DFT results

- Si6Ge3CSn2 [P1]: PET-OMat-S (machine-learned potential) E<sub>form</sub> 0.20 eV per atom
- scheelite-type YVO4 [I41/a], (001) surface, 11.1 Å film: PBEsol electron affinity χ 4.51 eV
- ZrSnTe4 [P2/m], neutral Te-on-Sn antisite, 24-atom cell: PBE+D3(BJ) average outward displacement of the defect's nearest neighbors 0.005 Å, largest displacement of a host atom 0.046 Å
- (11-20)-oriented CuNiCo surface [P3m1, No. 156], film thickness 3.7 Å: PET-OMat-S (machine-learned potential) specific surface energy 2.19 J m⁻²